According to DFT-r2SCAN, TaFe₃ (R3m) has a shortest Fe–Fe distance of 2.39 angstrom and a first-neighbor distance r(Ta–Fe) of 2.76 angstrom.
At the DFT-r2SCAN level, La₃Co₁₃B₂ (P6/mmm) shows a first-neighbor distance r(Co–B) of 2.06 angstrom, a shortest Co–Co distance of 2.40 angstrom and a first-neighbor distance r(La–Co) of 2.95 angstrom.
At the r2SCAN+rVV10 level, KTl2PO4 (Pmn21) shows a first-neighbor distance r(P–O) of 1.54 angstrom, a first-neighbor distance r(Tl–O) of 2.42 angstrom and a first-neighbor distance r(K–O) of 2.61 angstrom.
According to r2SCAN+U, In3PuBr6 (P21/c) has a first-neighbor distance r(Pu–Br) of 2.88 angstrom and a first-neighbor distance r(In–Br) of 3.18 angstrom.
At the DFT-r2SCAN level, Cs₄KF₅ (I4/m) shows a first-neighbor distance r(K–F) of 2.71 angstrom and a first-neighbor distance r(Cs–F) of 2.92 angstrom.
At the r2SCAN+rVV10 level, CsKHI₃ (Cmcm) shows a first-neighbor distance r(H–I) of 1.92 angstrom, a first-neighbor distance r(K–I) of 3.31 angstrom and a first-neighbor distance r(Cs–I) of 3.67 angstrom.
At the r2SCAN+rVV10 level, C₁₀H₁₈O₄S₂ (P2₁/c) shows a first-neighbor distance r(C–H) of 1.09 angstrom, a shortest C–C distance of 1.21 angstrom and a first-neighbor distance r(O–S) of 1.44 angstrom.
At the DFT-r2SCAN level, ZrMnCo₂Ir₂Al₂ (P4̄m2) shows a first-neighbor distance r(Co–Al) of 2.56 angstrom, a first-neighbor distance r(Mn–Co) of 2.56 angstrom, a first-neighbor distance r(Ir–Al) of 2.58 angstrom, a first-neighbor distance r(Mn–Ir) of 2.58 angstrom and a first-neighbor distance r(Zr–Ir) of 2.67 angstrom.
According to r2SCAN+rVV10, K₂HfSeS₂ (Cmcm) has a first-neighbor distance r(Hf–Se) of 2.45 angstrom, a first-neighbor distance r(Hf–S) of 2.50 angstrom and a first-neighbor distance r(K–S) of 3.19 angstrom.
At the DFT-r2SCAN level, CoRhZnSn (F-43m) shows a first-neighbor distance r(Co–Sn) of 2.65 angstrom, a first-neighbor distance r(Co–Zn) of 2.65 angstrom and a first-neighbor distance r(Rh–Zn) of 2.65 angstrom.
At the DFT-r2SCAN level, PrCdTl (P63/mmc) shows a first-neighbor distance r(Cd–Tl) of 2.87 angstrom and a first-neighbor distance r(Pr–Cd) of 3.45 angstrom.
At the DFT-r2SCAN level, Sc8C3S4F (R-3m) shows a first-neighbor distance r(Sc–C) of 2.31 angstrom, a first-neighbor distance r(Sc–F) of 2.47 angstrom and a first-neighbor distance r(Sc–S) of 2.51 angstrom.